Interstitial Li in rutile SnO2 (P42/mnm) (charge +1, no free-carrier scattering, 1e20 defects/cm³) was studied in r2SCAN + T-matrix and Boltzmann transport (remark: this method missed its lab check on dopants that give free carriers; the defect's scattering is probably a little low), where its mean phonon-defect scattering rate from the force-constant change alone (1.5 THz) equals 0.74 ns⁻¹, its mean phonon-defect scattering rate from the force-constant change alone (2 THz) equals 2.9 ns⁻¹, its mean phonon-defect scattering rate from the force-constant change alone (3 THz) equals 33 ns⁻¹, its mean phonon-defect scattering rate from the force-constant change alone (4 THz) equals 27 ns⁻¹, its mean phonon-defect scattering rate from the force-constant change alone (6 THz) equals 42 ns⁻¹ and its mean phonon-defect scattering rate from the force-constant change alone (8 THz) equals 65 ns⁻¹.
The point defect Hf<sub>Ga</sub> in ZnInGaO<sub>4</sub> (R3m) (ordered host, 1×10²⁰ defects per cm³ in charge state +1, excluding free-carrier scattering) was studied in PBEsol (partly with r2SCAN force constants) + T-matrix and Boltzmann transport (remark: the same calculation in r2SCAN missed its lab check on dopants that give free carriers; the defect's scattering is probably a little low; the real, disordered material conducts heat much less well), where its mean phonon-defect scattering rate from the force-constant change alone (3 THz) equals 31 ns⁻¹.
The point defect Mn<sub>Ga</sub> in β-Ga<sub>2</sub>O<sub>3</sub> (octahedral Ga site, neutral charge state with 4 unpaired electrons, defect concentration 1×10²⁰ cm⁻³) was studied in r2SCAN + T-matrix and Boltzmann transport (remark: this method missed its lab check; leaves out scattering by the defect's spin or reorientation; the longest shear waves are probably too slow), where its mean phonon-defect scattering rate from the force-constant change alone (1 THz) equals 0.57 ns⁻¹.
Within r2SCAN + T-matrix and Boltzmann transport, the point defect F<sub>i</sub> in zinc-blende AlP (charge state -1, free-carrier scattering neglected, defect concentration 1 × 10²⁰ cm⁻³) (remark: this method missed its lab check on dopants that give free carriers; the defect's scattering is probably a little low; rough, as an atom is too loosely held to be harmonic) is found to have a mean phonon-defect scattering rate from the force-constant change alone (1 THz) of 0.24 ns⁻¹, a mean phonon-defect scattering rate from the force-constant change alone (1.5 THz) of 2.8 ns⁻¹, a mean phonon-defect scattering rate from the force-constant change alone (2 THz) of 160 ns⁻¹, a mean phonon-defect scattering rate from the force-constant change alone (3 THz) of 94 ns⁻¹, a mean phonon-defect scattering rate from the force-constant change alone (4 THz) of 110 ns⁻¹ and a mean phonon-defect scattering rate from the force-constant change alone (6 THz) of 60 ns⁻¹.
The point defect Fe<sub>Si</sub> in 3C-SiC (F-43m) (q = +2, S = 2/2, without phonon–carrier scattering, n<sub>def</sub> = 1×10²⁰ cm⁻³) was studied in HSE06 (partly with r2SCAN force constants) + T-matrix and Boltzmann transport (remark: the same calculation in r2SCAN missed its lab check on dopants that give free carriers; the defect's scattering is probably a little low; leaves out scattering by the defect's spin or reorientation; from a small supercell, whose images affect the defect strongly), where its mean phonon-defect scattering rate from the force-constant change alone (2 THz) equals 0.16 ns⁻¹, its mean phonon-defect scattering rate from the force-constant change alone (3 THz) equals 0.86 ns⁻¹, its mean phonon-defect scattering rate from the force-constant change alone (4 THz) equals 2.8 ns⁻¹, its mean phonon-defect scattering rate from the force-constant change alone (6 THz) equals 15 ns⁻¹, its mean phonon-defect scattering rate from the force-constant change alone (8 THz) equals 85 ns⁻¹ and its mean phonon-defect scattering rate from the force-constant change alone (12 THz) equals 67 ns⁻¹.
Within HSE06 (partly with r2SCAN force constants) + T-matrix and Boltzmann transport, the point defect P<sub>i</sub> in zinc-blende GaAs (charge state -1, free-carrier scattering neglected, defect concentration 1 × 10²⁰ cm⁻³) (remark: the same calculation in r2SCAN missed its lab check on dopants that give free carriers; the defect's scattering is probably a little low; from a small supercell, whose images affect the defect strongly) is found to have a mean phonon-defect scattering rate from the force-constant change alone (0.5 THz) of 0.14 ns⁻¹, a mean phonon-defect scattering rate from the force-constant change alone (1 THz) of 3.6 ns⁻¹, a mean phonon-defect scattering rate from the force-constant change alone (1.5 THz) of 54 ns⁻¹, a mean phonon-defect scattering rate from the force-constant change alone (2 THz) of 88 ns⁻¹, a mean phonon-defect scattering rate from the force-constant change alone (3 THz) of 64 ns⁻¹ and a mean phonon-defect scattering rate from the force-constant change alone (4 THz) of 47 ns⁻¹.
Within r2SCAN + T-matrix and Boltzmann transport, vanadium at the Al position in α-Al<sub>2</sub>O<sub>3</sub> (R-3c) (neutral defect with 2 unpaired electrons, concentration 1 × 10²⁰ cm⁻³) (remark: this method missed its lab check; leaves out scattering by the defect's spin or reorientation) is found to have a mean phonon-defect scattering rate from the force-constant change alone (2 THz) of 0.086 ns⁻¹, a mean phonon-defect scattering rate from the force-constant change alone (3 THz) of 0.45 ns⁻¹, a mean phonon-defect scattering rate from the force-constant change alone (4 THz) of 1.5 ns⁻¹, a mean phonon-defect scattering rate from the force-constant change alone (6 THz) of 8.8 ns⁻¹, a mean phonon-defect scattering rate from the force-constant change alone (8 THz) of 23 ns⁻¹ and a mean phonon-defect scattering rate from the force-constant change alone (12 THz) of 52 ns⁻¹.